First-principles data

Within DFT-PBEsol, FeCoNi2 (space group P4/mmm) is found to have an E_form of -0.1 eV per atom.
orthorhombic Zr₈Rh₂CuAg (space group Pmmm) (superlattice period 1 + 1) was studied in PET-OMAD-S (machine-learned potential), where its GH equals 44.03 GPa, its Hill-averaged Young's modulus equals 117.9 GPa, its Voigt-Reuss-Hill Poisson ratio ν_VRH equals 0.339, its longitudinal wave velocity of the polycrystalline aggregate equals 4.751 km s⁻¹, its polycrystalline transverse sound velocity equals 2.344 km s⁻¹ and its elastic-constant Debye temperature TD equals 293.0 K.